DFT results

[r2SCAN with HSE06 band edges] MgZn7Se8 [F-43m], interstitial Li, an ordered alloy, with the pure elements as reservoirs (remark: a lower state may be missing; not checked against measurements): defect formation enthalpy with the Fermi energy at midgap = -1.17 eV, equilibrium charge state for a mid-gap Fermi level = 1 e
[rev-vdW-DF2 with HSE06 band edges] rhombohedral Sb2Te3 [R-3m], Br_Te, Wyckoff 3a site with 6 Sb neighbours, mean distance 3.17 Å, chemical potentials set to the elemental phases (remark: an unsure finite-size correction; not checked against measurements): defect formation enthalpy with the Fermi energy at midgap = -0.34 eV, equilibrium charge state for a mid-gap Fermi level = 1 e
[rev-vdW-DF2 with HSE06 band edges] magnesium cadmium telluride (Mg3CdTe4) [P-43m], Ar_i, ordered alloy, chemical potentials referenced to the elemental phases (remark: a lower state may be missing; not checked against measurements): defect formation enthalpy with the Fermi energy at midgap = 1.66 eV, equilibrium charge state for a mid-gap Fermi level = 0.00 e
[rev-vdW-DF2 with HSE06 band edges] zincblende ZnS [F-43m], H_i, μi = μi(pure element) for every species (remark: not checked against measurements): defect formation enthalpy with the Fermi energy at midgap = 1.46 eV, equilibrium charge state for a mid-gap Fermi level = 1 e
[rev-vdW-DF2 with HSE06 band edges] wurtzite CdSe [P6_3mc], Ar_i, μi = μi(pure element) for every species (remark: a lower state may be missing; not checked against measurements): defect formation enthalpy with the Fermi energy at midgap = 1.71 eV, equilibrium charge state for a mid-gap Fermi level = 0.00 e
[rev-vdW-DF2 with HSE06 band edges] scandium aluminum nitride (ScAl7N8) [Cm], Br_N, chemically ordered alloy, 2a site, 4 Al neighbors, mean bond length 1.94 Å, elemental reservoirs (remark: not converged with the cell's size; not checked against measurements): defect formation enthalpy with the Fermi energy at midgap = 3.76 eV, equilibrium charge state for a mid-gap Fermi level = 2 e
[DFT-HSE06] BiSbTe3 [P2/m], F_Te, ordered alloy, 1e Wyckoff site, Sb2Bi4 coordination, average bond length 3.23 Å, chemical potentials of the pure elements (remark: an unsure finite-size correction; not checked against measurements): defect formation enthalpy with the Fermi energy at midgap = -1.93 eV, equilibrium charge state for a mid-gap Fermi level = 1 e, formation energy at the VBM for charge state +1 = -2.24 eV, formation energy at the VBM for charge state -1 = -1.28 eV
[rev-vdW-DF2 with HSE06 band edges] rocksalt PbSe [Fm-3m], Mg_i, μi = μi(pure element) for every species (remark: a lower state may be missing; not checked against measurements): defect formation enthalpy with the Fermi energy at midgap = -0.39 eV, equilibrium charge state for a mid-gap Fermi level = 2 e
[r2SCAN with HSE06 band edges] MgZnO2 [Pmc21], Pt on Zn's site, an ordered alloy, with the pure elements as reservoirs (remark: not checked against measurements): defect formation enthalpy with the Fermi energy at midgap = 4.81 eV, equilibrium charge state for a mid-gap Fermi level = 1 e
[rev-vdW-DF2 with HSE06 band edges] In4AsP3 [P-43m], Pt_i, ordered alloy, chemical potentials referenced to the elemental phases (remark: a lower state may be missing; not checked against measurements): defect formation enthalpy with the Fermi energy at midgap = 1.47 eV, equilibrium charge state for a mid-gap Fermi level = 0.00 e
[rev-vdW-DF2 with HSE06 band edges] ZrSiO4 [I4_1/amd], F_i, μi = μi(pure element) for every species (remark: a lower state may be missing; not checked against measurements): defect formation enthalpy with the Fermi energy at midgap = -0.25 eV, equilibrium charge state for a mid-gap Fermi level = -1 e
[rev-vdW-DF2 with HSE06 band edges] magnesium zinc selenide (MgZnSe2) [P-4m2], O_i, ordered alloy, chemical potentials referenced to the elemental phases (remark: a lower state may be missing; not checked against measurements): defect formation enthalpy with the Fermi energy at midgap = -0.89 eV, equilibrium charge state for a mid-gap Fermi level = 0.00 e
[DFT-HSE06] magnesium zinc selenide (MgZn3Se4) [P-43m], Ni_i, ordered alloy, chemical potentials referenced to the elemental phases (remark: a lower state may be missing; a hybrid suits this metal reservoir poorly; not checked against measurements): defect formation enthalpy with the Fermi energy at midgap = 0.87 eV, equilibrium charge state for a mid-gap Fermi level = 1 e, formation energy at the VBM for charge state +2 = -0.74 eV, formation energy at the VBM for charge state +1 = -0.45 eV, formation energy at the VBM for charge state 0 = 1.68 eV
[DFT-HSE06] rhombohedral BaTiO3, P_Ti, μi = μi(pure element) for every species (remark: a hybrid suits this metal reservoir poorly; not checked against measurements): defect formation enthalpy with the Fermi energy at midgap = 2.67 eV, equilibrium charge state for a mid-gap Fermi level = 1 e, formation energy at the VBM for charge state +1 = 0.60 eV
[rev-vdW-DF2 with HSE06 band edges] indium aluminum phosphide (InAlP2) [P-4m2], Y_Al, μi = μi(pure element) for every species (remark: not checked against measurements): defect formation enthalpy with the Fermi energy at midgap = -0.21 eV, equilibrium charge state for a mid-gap Fermi level = 0.00 e
[DFT-HSE06] cristobalite-like GeSe2 [I-42d], Ir_Ge, μi = μi(pure element) for every species (remark: a hybrid suits this metal reservoir poorly; not checked against measurements): defect formation enthalpy with the Fermi energy at midgap = 1.80 eV, equilibrium charge state for a mid-gap Fermi level = -1 e, formation energy at the VBM for charge state +1 = 1.23 eV, formation energy at the VBM for charge state 0 = 1.84 eV, formation energy at the VBM for charge state -1 = 3.03 eV, formation energy at the VBM for charge state -3 = 6.97 eV
[r2SCAN+rVV10 with HSE06 band edges] zinc telluride (ZnTe), Mn_i, μi = μi(pure element) for every species (remark: a lower state may be missing; the guest may have taken a host atom's site; not checked against measurements): defect formation enthalpy with the Fermi energy at midgap = 1.65 eV, equilibrium charge state for a mid-gap Fermi level = 1 e
[DFT-HSE06] gallium aluminum phosphide (Ga3AlP4) [P-43m], Sb_Ga, ordered alloy, chemical potentials referenced to the elemental phases (remark: not checked against measurements): defect formation enthalpy with the Fermi energy at midgap = 3.05 eV, equilibrium charge state for a mid-gap Fermi level = 1 e, formation energy at the VBM for charge state +2 = 0.78 eV, formation energy at the VBM for charge state +1 = 1.91 eV, formation energy at the VBM for charge state 0 = 3.39 eV
[rev-vdW-DF2 with HSE06 band edges] zinc-blende InSb [F-43m], interstitial Ar, with the pure elements as reservoirs (remark: an unsure finite-size correction; a lower state may be missing; not checked against measurements): defect formation enthalpy with the Fermi energy at midgap = 2.02 eV, equilibrium charge state for a mid-gap Fermi level = 0.00 e
[DFT-HSE06] Si2CN4 [Aea2], Ru_i, μi = μi(pure element) for every species (remark: a lower state may be missing; a hybrid suits this metal reservoir poorly; not checked against measurements): defect formation enthalpy with the Fermi energy at midgap = 3.33 eV, equilibrium charge state for a mid-gap Fermi level = 0.00 e, formation energy at the VBM for charge state +3 = -0.97 eV, formation energy at the VBM for charge state +2 = -0.89 eV, formation energy at the VBM for charge state +1 = 0.79 eV, formation energy at the VBM for charge state 0 = 3.33 eV
[DFT-HSE06] InAl3P4 [P-43m], interstitial Fe, an ordered alloy, with the pure elements as reservoirs (remark: a lower state may be missing; a hybrid suits this metal reservoir poorly; not checked against measurements): defect formation enthalpy with the Fermi energy at midgap = 1.49 eV, equilibrium charge state for a mid-gap Fermi level = 1 e, formation energy at the VBM for charge state +2 = -0.54 eV, formation energy at the VBM for charge state +1 = 0.29 eV, formation energy at the VBM for charge state 0 = 2.31 eV
[r2SCAN with HSE06 band edges] MgAl2O4 spinel, Ta_Mg, μi = μi(pure element) for every species (remark: an unsure finite-size correction; not checked against measurements): defect formation enthalpy with the Fermi energy at midgap = 3.34 eV, equilibrium charge state for a mid-gap Fermi level = 3 e
[rev-vdW-DF2 with HSE06 band edges] zinc-blende ZnSe [F-43m], Nb on Zn's site, with the pure elements as reservoirs (remark: not checked against measurements): defect formation enthalpy with the Fermi energy at midgap = 1.96 eV, equilibrium charge state for a mid-gap Fermi level = 1 e
[r2SCAN+rVV10 with HSE06 band edges] Al2SbAs [P-4m2], H_Sb, ordered alloy, chemical potentials referenced to the elemental phases (remark: not checked against measurements): defect formation enthalpy with the Fermi energy at midgap = 2.26 eV, equilibrium charge state for a mid-gap Fermi level = 0.00 e